Computed values

When a HfTiMnRh(110) slab (space group P4mm) (slab thickness = 8.7 Å) is calculated with GGA-PBEsol (remark: doubtful), the spin polarisation near the Fermi level is -51.73 %.